Ag<sub>3</sub>Te<sub>2</sub> (space group P4mm) was studied in GGA-PBEsol, where its volume equals 23.7 Å³ per atom.

Within HSE03, CuPd<sub>2</sub>Zn (space group Fm-3m) (-0.8% isotropic strain within the (110) plane) is found to have a volume of 13.7 Å³ per atom.